Calculated properties

With r2SCAN+SOC, we obtain for Sn substituting for Al in LaNiAl (P21/c) (1 in 8) (remark: doubtful: it includes the strain energy of another functional's geometry) a substitutional energy of -0.40 eV.

Calculations on Sn substituting for Ge in β-MoGe2 (I4/mmm) (1 in 18) with DFT-LDA (remark: doubtful: it includes the strain energy of another functional's geometry) yield a substitutional energy of 0.83 eV.

Calculations on the point defect Cl_Se (3-fold site) in As2SSe2 (C2/m) (1 of 12 replaced) with r2SCAN+D3(BJ)-ATM yield a substitutional energy of -0.43 eV.

Calculations on Ga substituting for In (site 1 of 3) in CoIn6 (P4/mmm) (1 in 24) with HSE06 hybrid DFT (remark: doubtful: it includes the strain energy of another functional's geometry) yield a substitutional energy of 0.04 eV.

Calculations on the point defect W_Ca in MgZn2-type CaCd2 (1 of 12 replaced) with r2SCAN meta-GGA yield a substitutional energy of 5.34 eV.

Calculations on Si substituting for As in Ga7AlP6As2 (Cmm2) (1 in 4) with DFT-LDA (remark: doubtful: it includes the strain energy of another functional's geometry) yield a substitutional energy of 1.40 eV.

With AM05, we obtain for the point defect Se_Sb (site 3 of 4) in InAl5As2Sb4 (P3m1) (1 of 12 replaced) (remark: doubtful: it includes the strain energy of another functional's geometry) a substitutional energy of -0.32 eV.

Calculations on the point defect Br_Se in Sc2SeS (P63/mmc) (1 of 8 replaced) with DFT (PBEsol) yield a substitutional energy of 1.10 eV.

With DFT-LDA, we obtain for the point defect Zr_La in Th3P4-type La3Se4 (1 of 12 replaced) a substitutional energy of 2.21 eV.

Calculations on S substituting for F (site 1 of 3) in BaBOF3 (P21/c) (1 in 24) with r2SCAN meta-GGA (remark: doubtful: the cell isn't fully relaxed) yield a substitutional energy of 6.08 eV.

Calculations on the point defect Pt_Rh in RhTaO4 (rhodium tantalum oxide) (P2/c) (1 of 4 replaced) with HSE06 hybrid DFT (remark: doubtful: it includes the strain energy of another functional's geometry) yield a substitutional energy of 2.76 eV.

Calculations on the point defect Sb_Mo (site 2 of 3) in TaMo3Se6Te2 (P3m1) (1 of 9 replaced) with rVV10 yield a substitutional energy of 3.18 eV.

Calculations on the point defect Br_C (4-fold site) in Al8C3N4 (R-3m) (1 of 9 replaced) with HSE06 hybrid DFT yield a substitutional energy of 3.70 eV.

With HSE06 hybrid DFT, we obtain for Hf substituting for Zr in ZrNbNO3 (P21) (1 in 4) (remark: doubtful) a substitutional energy of -0.10 eV.

Calculations on the point defect Se_B in Co20Al3B6 (cobalt aluminum boride) (Fm-3m) (1 of 6 replaced) with HSE06 hybrid DFT (remark: doubtful: it includes the strain energy of another functional's geometry) yield a substitutional energy of 1.08 eV.

Calculations on the point defect Zr_Ti (8-fold site) in Ti-Rh compound Ti5Rh3 (P63/mcm) (1 of 20 replaced) with r2SCAN meta-GGA yield a substitutional energy of 0.50 eV.

With HSE06 hybrid DFT, we obtain for Ag substituting for Zn (site 2 of 3) in Sr2AuZn4Sn3 (C222) (1 in 12) a substitutional energy of 0.03 eV.

With HSE06 hybrid DFT, we obtain for the point defect Hg_Al in Nb4AlC2P (P-6m2) (1 of 4 replaced) a substitutional energy of 0.71 eV.

With PBEsol+D3, we obtain for the point defect Si_Ge (6-fold site) in monoclinic CaGe2O5 (1 of 8 replaced) (remark: doubtful: it includes the strain energy of another functional's geometry) a substitutional energy of -3.26 eV.

Calculations on Zr substituting for Ti in Ti2Si3 (P63/mmc) (1 in 16) with vdW-DF-C09 (remark: doubtful: it includes the strain energy of another functional's geometry) yield a substitutional energy of -0.26 eV.

With r2SCAN meta-GGA, we obtain for the point defect Ta_Cu (site 2 of 2) in famatinite-type Cu3AsSe4 (1 of 15 replaced) a substitutional energy of -0.64 eV.

Calculations on the point defect In_Tl in Na2AgTlF6 (sodium silver thallium fluoride) (R3) (1 of 4 replaced) with HSE06 hybrid DFT (remark: doubtful: it includes the strain energy of another functional's geometry) yield a substitutional energy of -3.16 eV.

With DFT (PBEsol), we obtain for the point defect Ga_Si (site 2 of 2) in Hf3Si3N8 (C2) (1 of 6 replaced) a substitutional energy of 2.08 eV.

Calculations on the point defect Al_Pt (12-fold site) in SrPt3P (strontium platinum phosphide) (C2/m) (1 of 18 replaced) with WC (remark: doubtful: it includes the strain energy of another functional's geometry) yield a substitutional energy of -0.12 eV.

Calculations on Br substituting for Te (site 2 of 5) in TiPt4Se5Te5 (P3m1) (1 in 15) with r2SCAN+D3(BJ) yield a substitutional energy of 0.21 eV.

With HSE06 hybrid DFT, we obtain for the point defect Pt_Rh (next to 3 Ge and 8 Zn) in Rh2Zn4GeSi (P-6m2) (1 of 8 replaced) a substitutional energy of 0.11 eV.

Calculations on the point defect Br_Te (site 2 of 2) in La4AsTe3 (Cmmm) (1 of 12 replaced) with PET-OMat-S (machine-learned potential) yield a substitutional energy of 0.37 eV.

Calculations on the point defect Cl_O in magnetite (Fe3O4) (1 of 16 replaced) with r2SCAN meta-GGA yield a substitutional energy of 2.07 eV.

With HSE06 hybrid DFT, we obtain for the point defect Fe_Ru in La2RuNi3Si4 (lanthanum ruthenium nickel silicide) (P-4m2) (1 of 4 replaced) a substitutional energy of 2.31 eV.

Calculations on the point defect Si_As in CaPd2PAs (I4mm) (1 of 9 replaced) with DFT (PBEsol) yield a substitutional energy of -0.44 eV.

Calculations on the point defect N_Te in CdI2-type PdTe2 (1 of 18 replaced) with PET-OMAD-S (machine-learned potential) yield a substitutional energy of 3.85 eV.

With PET-OMAD-S (machine-learned potential), we obtain for the point defect In_Ge (4-fold site) in Sr2Pt4AlGe3 (strontium platinum aluminum germanide) (P-4m2) (1 of 12 replaced) a substitutional energy of 0.41 eV.